DFT results

ordered Ta$_{0.5}$Nb$_{0.5}$N (P$\bar{6}$m2) was studied in revPBE, where its D(E$_{F}$) equals 0.184 states/eV per atom and its Fermi-surface average of v$_{F}$ equals 4.620 10⁵ m/s.
Within SCAN, NbTa$_{2}$Si$_{6}$ (C222) is found to have a D(E$_{F}$) of 0.337 states/eV per atom.
BiAuO$_{2}$ (P4mm) was studied in GGA-PBE, where its D(E$_{F}$) equals 0.124 states/eV per atom.
zinc-blende Sn$_{0.5}$Ge$_{0.5}$ (at p = 4.5 GPa) was studied in AM05, where its D(E$_{F}$) equals 0.017 states/eV per atom.
Within GGA-PBE, a sheet of V2O2ClBr (+0.8% biaxial strain in its plane) is found to have a D(E$_{F}$) of 0.857 states/eV per atom, a spin polarization P close to the Fermi level of 100 %, a max. atomic spin moment m$_{s}$ of 1.860 Bohr magnetons, an E(ε) − E(0) of 0.834 meV/atom and a mean in-plane 2D stress (positive = tensile) of 0.756 N/m.
Within BLYP, WC-type HfN is found to have a D(E$_{F}$) of 0.917 states/eV per atom and a Fermi-surface average of v$_{F}$ of 3.084 10⁵ m/s.
Within LDA, WC-type NbN (P-6m2) is found to have a D(E$_{F}$) of 0.115 states/eV per atom.
Within GGA-PBE, a 2D sheet of FeMnP$_{2}$Te$_{6}$ (remark: doubtful) is found to have a D(E$_{F}$) of 0.490 states/eV per atom, a spin polarization P close to the Fermi level of -46.01 % and a max. atomic spin moment m$_{s}$ of 3.229 Bohr magnetons.
Within GGA-PBEsol, Ta$_{2}$SrBaO$_{6}$ (P4/mmm) is found to have a D(E$_{F}$) of 0.236 states/eV per atom.
LuZrPtAu3 (Cm) was studied in r²SCAN, where its D(E$_{F}$) equals 0.340 states/eV per atom.
Within GGA-PBEsol, NiSi (P6$_{3}$/mmc) is found to have a D(E$_{F}$) of 0.469 states/eV per atom, a Fermi-surface average of v$_{F}$ of 7.169 10⁵ m/s and an E − E(Pnma) of 549.2 meV/atom.
Within GGA-PBEsol, Mo (P6$_{3}$/mmc) is found to have a D(E$_{F}$) of 1.259 states/eV per atom and a Fermi-surface average of v$_{F}$ of 5.399 10⁵ m/s.